We ran RPBE on Ag₆Mo₁₀O₃₃ [P1̄] (remark: it relaxed far from the starting structure) and found that its cell length a is 7.740 Å, its unit-cell parameter b is 9.376 Å, its length of lattice vector c is 14.081 Å, its α is 81.82 °, its lattice angle β is 88.51 ° and its lattice angle γ is 84.71 °.